Calculations on a V_O–2H complex near the interface of SiO2 on the polar GaN faces (interface 1, GaN (0001) (Ga face)/amorphous SiO2, d = 0.7 Å into the SiO2) with HSE06 hybrid DFT (remark: one site in one model; the passivant doesn't stay bonded at the defect; not checked against measurements) yield a binding energy (positive if bound) relative to 2 separate atoms of interstitial H 3.9 Å into the amorphous SiO2 (Fermi level at the VBM of GaN) of -3.19 eV.